* AlN (wurtzite), Li content 2.08% and Ti content 4.17% of cation sites, relaxed lattice parameters and positions (zero stress), one Al45Ti2LiN48 SQS, no configurational averaging: r2SCAN longitudinal sound speed along c at open circuit 10.71 km/s
* carbon-doped oxide (SiCOH) with one CH3 for every three Si (amorphous Si30C10O55H30 model), reaction Si-O + NH3 → Si-NH2 + H-O of one molecule with one Si-O bond, a single typical 1.6 Å bond between the attacked Si (bound to 4 O) and the leaving O (bound to 2 Si, bond angle 153°): transition-state theory on r2SCAN+rVV10 (remark: not checked against measurements; the glass is a bond-switching model; rough, as the saddle's unstable mode wasn't resolved; no tunnelling or back reaction) log10 of the prefactor in s⁻¹ (including the zero-point term, 900 °C) 13.1
* the reaction SiH2Br2* → SiHBr2* + H* on Mo(111): optB88-vdW//rev-vdW-DF2 (remark: not checked against measurements) reaction energy (each species adsorbed separately) -2.18 eV
* cubic Ge (Fd-3m), B_Ge at the (111) intrinsic stacking fault, defect charge 0, associated carrier present (high-doping regime), vs. its site in the bulk: r2SCAN (VASP) (remark: not checked against measurements) site energy (0.4 Å from the fault's middle, in hexagonal stacking) 0.045 eV, site energy (2.9 Å from the fault's middle, in hexagonal stacking) 0.038 eV, site energy (3.7 Å from the fault's middle, in cubic stacking) -0.010 eV, site energy (10.3 Å from the fault's middle, in cubic stacking) -0.002 eV
* ferroelectric LiNbO3 (R3c), substitutional hafnium on the niobium site, atoms exchanged with reservoirs of the pure elements: r2SCAN with HSE06 band edges (remark: not checked against measurements) formation energy with Fermi level in mid gap -0.83 eV, most stable charge with Fermi level in mid gap -1 e
* monoclinic HfO2 (P21/c), substitutional lanthanum on the hafnium site, charge +1, spin 1, about C1 symmetry, nucleus: Hf with 7 O at 2.02 to 2.45 Å, 2.05 Å from the atom with the most spin: r2SCAN on HSE06 geometries (remark: a lower, rearranged state exists) net spin on the atom (in its Voronoi cell) -0.012 electrons
* a-InGaZnO4 at a low density of 5.53 g/cm³, In atom (bonded to 5 O at 2.07 to 2.18 Å), quenched structure 7, no defects: LAK on r2SCAN geometries (remark: such values missed their lab check, which had only other elements; a learned potential made the glass) quadrupole coupling C_Q of ¹¹⁵In 283 MHz
* fluorinated wurtzite ZnO(10-10), with 11.9 F per nm², band of the antisymmetric Zn-F stretch of F bonded to two Zn (mixed with the skeletal bend at Zn bonded to two F and two O; skeletal bend at Zn bonded to four F and O; the higher in wavenumber of 2 such; 8 modes per cell), 1.3 nm² surface cell: r2SCAN+rVV10 mean length of the stretching bonds 1.935 Å, Cartesian force constant between the bond's two atoms (along the bond) 7.0 eV/Å², share of the named motion in the band 52 %
* wurtzite GaN alloyed with Sc at 16.7% of the cation sites, (0001) layer biaxially strained by +2%, one Ga40Sc8N48 quasirandom cell, no configurational averaging: LDA (remark: the same calculation in r2SCAN+rVV10 missed its lab check) optical permittivity perpendicular to c 6.06, optical permittivity along c 6.16
* α-GeSe (Pnma), S on Se's site, with the pure elements as reservoirs: HSE06 (remark: not checked against measurements) formation energy with Fermi level in mid gap -0.05 eV, most stable charge with Fermi level in mid gap 0.00 e, formation energy with Fermi level at valence band top (charge 0) -0.05 eV
* aqueous GeCl(OH)2-OGeH3 + HF2⁻ reaction (Ge–O cleavage, GeO2 cluster model), associative attack at 1 molar etchant, with 3 more water molecules included explicitly: LC-ωPBE-D3(BJ)/SMD//B3LYP-D4 (remark: this method missed its lab check; the change with temperature is unreliable) log10 of the Eyring rate per bond in s⁻¹ (80 °C, 1 mol/L of etchant) 6.4
* gas-phase reaction CH3CH(CH3)CHC(CH3)CH3 → Hdmpd + H2, Hdmpd: 2,4-dimethyl-1,3-pentadiene: PBE0-D3(BJ) (remark: the same calculation in ωB97M-V missed its lab check on main-group barriers) activation enthalpy at 298 K (one step) 254.5 kJ/mol, activation entropy at 298 K and 1 bar (one step) -7 J/(mol K)
* pristine Ru(0001) against a methylated amorphous SiO2 model of SiOCH bearing 2.8 Si-CH3 and 1.4 OH groups per nm², initial uptake of (ethylcyclopentadienyl)(pyrrolyl)ruthenium after the inhibitor acetic acid (100 Pa; a full layer wherever it stays), precursor supplied at 10 Pa: transition-state theory on r2SCAN+rVV10 (no better than guessing on published processes) (remark: this method missed its lab check on sticking probabilities; first steps on ideal surfaces, not a film's selectivity; one patch of a glass that a learned potential made; the slab may have a lower form; this approach missed its lab check on selectivity; uptake on Ru(0001) is rough; uptake on SiOCH may be too low) log10 of the uptake rate on Ru(0001) over that on SiOCH (150 °C) -55.6, log10 of the uptake rate on Ru(0001) over that on SiOCH (250 °C) -45.9, log10 of the uptake rate on Ru(0001) over that on SiOCH (350 °C) -39.2
* H-free a-SiO_xC_y with 9 at.% C (cell composition Si42C10O64), one CO2 molecule, saddle point at a single cell's diffusion bottleneck, in an Si7O7 ring, centered 2.27 Å from the closest atom of the guest-free glass, closest contact d(C–O) = 2.43 Å: r2SCAN+rVV10 (remark: the glass is a bond-switching model; for the intact gas, which may also react with the glass) harmonic wavenumber of the guest with the glass held still (7th highest mode) 180 cm-1, harmonic wavenumber of the guest with the glass held still (8th highest mode) 170 cm-1
* gas-phase dissociation ZnEt(OH)⁻ → Zn(OH)⁻ + C2H5: ωB97M-V//ωB97X-D3(BJ) (remark: not checked against measurements; the ion is at best metastable) dissociation energy at 0 K 1.19 eV
* Ga2O3 (amorphous), H atom (of a hydroxyl; nearest O at 0.977 and 1.73 Å; its O has Ga at 1.88 Å (which has 4 O), Ga at 2.08 Å (5 O)) at interstitial H (charge +1; as a hydroxyl; nearest metals Ga at 2.4 Å, Ga at 2.5 Å, Ga at 2.5 Å, Ga at 2.7 Å and Ga at 2.8 Å): r2SCAN (remark: such values missed their lab check, which had only other elements; a learned potential made the glass) quadrupole coupling C_Q of ²H 0.245 MHz, field-gradient asymmetry η 0.07